Simulation summary

Compound	Symmetry	System	Functional	Dimensionless e-ph coupling constant
NbMoB2	No. 38	spin-orbit: if heavy	linear response in r²SCAN	0.539
Sc2Ru12P7	No. 174	-	linear response in r²SCAN	0.46
spinel CuRh2S4	No. 227	-	linear response in PBEsol	0.65
Sc2RuZn3	No. 166	-	linear response in r²SCAN	0.42
Hf2GaC	No. 194	-	linear response in PBEsol	0.25
Ta4C3	No. 160	-	linear response in r²SCAN	0.29
Ca2Pd3	No. 71	-	linear response in r²SCAN	0.14
Er5As4Se	No. 71	-	linear response in r²SCAN	0.16
Ti4ON	No. 43	spin-orbit: if heavy	linear response in r²SCAN	0.41
Pr12Ni6Ge	No. 204	-	linear response in PBEsol	0.89
Sc3ZrN3	No. 12	spin-orbit: if heavy	linear response in r²SCAN	0.42
Sr2CuGa	No. 160	-	linear response in r²SCAN	0.35
Zr3BN	Cmcm	-	linear response in r²SCAN	0.50
Sc2Ti2N3	R-3m	spin-orbit: if heavy	linear response in r²SCAN	0.35
pyrite-type PdAs2	-	-	linear response in r²SCAN	0.10
La2PtGe	No. 11	-	linear response in r²SCAN	0.27